* InIrO6Sr in P-31c: DFT (r2SCAN) zz component of the Ir electric-field-gradient tensor in its principal axis system 5.44 ×10²¹ V/m², Ir-site field-gradient asymmetry parameter 0.00, absolute value of the nuclear quadrupole coupling constant of iridium 107 MHz, maximum iridium nuclear quadrupole resonance (NQR) frequency 53.6 MHz